Computed values

formula  space group  case  theory  remark  result
tetragonal Ta-Ru-Hg compound Ta2Ru3Hg2  No. 139  -  r2SCAN  -  net magnetization 0.00 μB/atom
cubic Ge2Na4Se  No. 227  -  r2SCAN  -  formation energy -0.60 eV per atom
cubic perovskite CsMgCl3  Pm-3m  (100) surface  r²SCAN+rVV10  from the mean of two faces 1.8 eV apart; about 1.2 eV more on a face of like energy  ionisation potential from a semi-local functional 6.84 eV; semi-local DFT electron affinity (EA) 1.79 eV
rhombohedral rubidium lithium magnesium chloride (Rb3LiMgCl6)  No. 167  -  HSE06  -  theoretical band gap Eg 6.58 eV
K2NiF4-type Ca2SiO4  I4/mmm  -  r2SCAN  -  hole self-trapping energy 0.42 eV; self-trapped hole level depth 1.40 eV
GdSc3S6  P63/m  -  r²SCAN, with faces that a learned potential relaxed and DFT didn't  -  5 nm particle formation energy from slabs optimized with a machine learning potential rather than DFT -2.050 eV per atom
RuBe2H6  R-3  -  HSE06  -  theoretical band gap Eg 4.35 eV
LaLuS3  Pnma  start: r²SCAN  G₀W₀@r²SCAN  -  minimum direct band gap Eg (G0W0 on r2SCAN) 4.36 eV; offset of the smallest direct gap above the band gap in G0W0 starting from r2SCAN 0.36 eV
rhombohedral AlSiTe  No. 166  -  HSE06  -  theoretical band gap Eg 1.66 eV
GaAlP12N22  Pm  -  r²SCAN+rVV10  -  bulk modulus K 181 GPa
Cs3RbHfO4  Ima2  -  r²SCAN+rVV10  -  theoretical band gap Eg 2.69 eV
Sc7TiAs8  Fm-3m  -  r2SCAN  -  shear modulus G 64 GPa; Young's modulus E 157 GPa